1. clean Ru(0001) surface, C atom (bonded to H, C and N, and to Ru of the surface; one of 2 alike) of intact adsorbed 1,3-dimethylimidazol-2-ylidene, adsorbed at an areal density of 0.99/nm²: r²SCAN ΔSCF on r²SCAN+rVV10 geometries (remark: not checked against measurements) core-level C 1s binding-energy shift (relative to C bonded to H, C and N in gaseous IMe, after adding the adsorbate-free surface's work function) -0.59 eV, initial-state part of the C 1s shift (relative to C bonded to H, C and N in gaseous IMe, after adding the adsorbate-free surface's work function) 2.35 eV, final-state (screening) part of the C 1s shift (relative to C bonded to H, C and N in gaseous IMe, after adding the adsorbate-free surface's work function) -2.94 eV
2. adsorbate-free (111) surface of CoSi2 with Si/Co/Si as its top three atomic layers, C atom (in C8H21N2Si; bonded to 3 H and C; one of 4 alike) of reacted SiH2(NEt2)2 (split into C8H21N2Si (on Co and Si) and H (on Co)), adsorbed at an areal density of 0.91/nm²: RPBE ΔSCF on r²SCAN+rVV10 geometries (remark: not checked against measurements; other products may be lower; the hole is probably overscreened in this small cell) core-level C 1s binding-energy shift (relative to C bonded to 3 H and C in gaseous SiH2(NEt2)2, after adding the adsorbate-free surface's work function) 0.11 eV